Computed values

Crystal & Space group & System & Functional & Remark & Surface energy [J/m²] & experiment \\
\hline
FeB & Cmcm & (001) surface, 5.9 Å film & PBEsol & - & 3.5 & - \\
silver tantalate (AgTaO$_{3}$) & R$\bar{3}$c, no. 167 & (11$\bar{2}$0) surface plane, slab thickness = 5.5 Å & PBEsol & - & 0.8 & - \\
Au$_{5}$CuSn$_{6}$ intermetallic & C2/m, no. 12 & (100) surface plane, slab thickness = 13.2 Å & MACE-MPA-0 (machine-learned potential) & - & 0.5 & - \\
CuZn$_{3}$ intermetallic & P6$_{3}$/mmc, no. 194 & (0001) surface plane, slab thickness = 4.3 Å & PET-OMAD-S (machine-learned potential) & - & 1.0 & - \\
TiNbAlC & P-3m1 & (11-20) surface, 4.6 Å film & r²SCAN & doubtful: it includes the strain energy of another functional's geometry & 2.6 & - \\
osbornite (titanium(III) nitride) & - & (110) surface plane, slab thickness = 8.9 Å & PBEsol & - & 3.0 & - \\
Pt1 Se1 Te1(010) surface & Cm, no. 8 & slab thickness = 7.8 Å & r²SCAN & doubtful: it includes the strain energy of another functional's geometry & 0.8 & - \\
Al2 As1 Ga1 Sb2(11$\bar{2}$0) surface & P3m1, no. 156 & slab thickness = 8.6 Å & PBE & - & 0.5 & - \\
hafnium titanate (HfTiO$_{4}$) & P2$_{1}$, no. 4 & (001) surface plane, slab thickness = 10.1 Å & PBEsol & - & 2.6 & - \\
W$_{3}$MoSi$_{8}$ (tungsten molybdenum silicide) & Cmmm, no. 65 & (010) surface plane, slab thickness = 11.7 Å & PBEsol & - & 2.8 & - \\
Ag1 P1 S3(110) surface & C2/m, no. 12 & slab thickness = 5.7 Å & PBE & - & 0.0 & - \\
TiNbO$_{4}$ (titanium niobium oxide) & I$\bar{4}$m2, no. 119 & (100) surface plane, slab thickness = 5.9 Å & PBEsol & - & 0.8 & - \\
YScInN3 & P3m1 & (11-20) surface, 8.4 Å film & PBE & - & 2.0 & - \\
magnesium monoxide (MgO) & Fm$\bar{3}$m, no. 225 & (001) surface plane, slab thickness = 8.5 Å & rigid-ion Morse (force field) & - & 1.1 & surface energy = 1.2 J/m² ((001) face, extrapolated to 0 K, cleavage or contact angle) \\
zirconium nitride fluoride (ZrNF) & F$\bar{4}$3m, no. 216 & (110) surface plane, slab thickness = 7.3 Å & PBE & doubtful: it includes the strain energy of another functional's geometry & 0.5 & - \\
delta-titanium(II) hydride(110) surface & Fm$\bar{3}$m, no. 225 & slab thickness = 13.9 Å & PBEsol & - & 1.9 & - \\